amorphous InGaZnO4 of low density (4.75 g/cm³), mean spectrum of 32 random O atoms, defect-free, 1 eV broadening, energy scale calibrated to ZnO's measured peak; LAK with a full core hole on r2SCAN geometries (remark: such values missed their lab check; a learned potential made the glass); onset of the O K-edge absorption (where the cross-section reaches 0.25 Mb) 531.65 eV; centroid of the O K-edge absorption (over 528 to 548 eV) 538.45 eV; peak energy of the O K-edge absorption (the only peak) 534.5 eV
O substituting for one Cu atom at a depth of 3.7 Å in Cu(110), O displaced from the lattice site after relaxation; BEEF-vdW on rescaled rev-vdW-DF2 geometries (remark: the same calculation in rev-vdW-DF2 missed its lab check on pure metals); substitution energy (O taken from gaseous H2O minus H2, Cu returned to solid Cu) 2.54 eV
alpha-quartz SiO₂ in P3₂21, point defect Bi(Si), spin state with total moment 0 μB for defect charge +1 and 1 μB for defect charge 0; r2SCAN (remark: such values missed their lab check); relaxation energy (charge +1, from the geometry of charge 0) 1.13 eV; Huang Rhys factor (charge +1, from the geometry of charge 0) 50; effective phonon energy (charge +1, along the +1/0 configuration coordinate) 17 meV; relaxation energy (charge 0, from the geometry of charge +1) 1.12 eV; Huang Rhys factor (charge 0, from the geometry of charge +1) 43; effective phonon energy (charge 0, along the +1/0 configuration coordinate) 20 meV
N₂H₄* → 2 NH₂* on Br-precovered Mo(110) (3.6 Br/nm²), surface cell area 1.12 nm²; optB88-vdW//rev-vdW-DF2 (remark: the same calculation in rev-vdW-DF2 missed its lab check on clean surfaces' barriers; any barrier to entering the layer is left out); energy of the transition state relative to the gas-phase reactant -1.48 eV